Task: estimate the BEEF-vdW result for calcium incorporated on the strontium sublattice (CaSr) (14-fold site) in Sn3Sr9O2 in P-3m1, no. 164 (Ca doping level: 11.1%).
Answer: calculated gap between filled and empty levels 0.000 eV

Task: estimate the r2SCAN0 result for orthorhombic Cu2BaS2.
Answer: calculated widest gap near the Fermi level 2.902 eV and calculated gap between filled and empty levels 2.902 eV
In the lab, it shows a band gap of 2.3 eV (α).